First-principles data

Formula  Case  Theory  Computed width of the largest electronic gap close to E_F [eV]  Computed energy of the lowest unoccupied state relative to the highest occupied state [eV]
orthorhombic perovskite lanthanum indate  Lu_La, 1 in 8  r²SCAN+rVV10  3.449  3.449